DFT results

At the r²SCAN level, Ca3Zn2P4 (C2/m) shows a magnetic moment per atom of 0.00 μB/atom. According to r²SCAN+rVV10, the La2AlGe2(1 1 0) surface (Immm) has an E_surf of 1.02 J/m2. According to r²SCAN, Rb2IrF6 (P-3m1) has an elongation of the Wulff shape of 1, a flatness of the Wulff construction of 1.44, a fractional area of the dominant set of symmetry-equivalent faces on the Wulff polyhedron of 43 %, a surface energy weighted by Wulff facet area fractions of 0.202 J/m2, an E_form (5 nm NP) of -2.407 eV per atom and a Wadell sphericity of the Wulff polyhedron of 0.89. At the the study of a defect (r²SCAN, against HSE06's band edges) level, chlorine at an interstitial site in MgMo2O7 (P2_1/c) shows a ΔE_f of the defect at midgap under optimal growth conditions for its formation of 2.35 eV and a midgap interstitial formation energy E_form relative to the elemental phase of 1.15 eV.